{"formula": "La2CuGa3", "sg": "Pmm2", "xc": "DFT (r2SCAN)", "mean Bader charge on lanthanum atoms [e]": 1.49, "mean Bader charge on copper atoms [e]": -0.67, "mean Bader charge on gallium atoms [e]": -0.77}
{"formula": "Ba3ScU2O9", "sg": "Cm", "xc": "r2SCAN+U", "mean Bader charge on barium atoms [e]": 1.58, "mean Bader charge on scandium atoms [e]": 2.10, "mean Bader charge on uranium atoms [e]": 2.63, "mean Bader charge on oxygen atoms [e]": -1.35}
{"formula": "YAgInSn", "sg": "No. 47", "xc": "DFT (r2SCAN)", "mean Bader charge on yttrium atoms [e]": 1.53, "mean Bader charge on silver atoms [e]": -0.55, "mean Bader charge on indium atoms [e]": -0.25, "mean Bader charge on tin atoms [e]": -0.73}
{"formula": "YMgGa3", "sg": "No. 119", "xc": "DFT (r2SCAN)", "mean Bader charge on yttrium atoms [e]": 1.60, "mean Bader charge on magnesium atoms [e]": 1.54, "mean Bader charge on gallium atoms [e]": -1.05}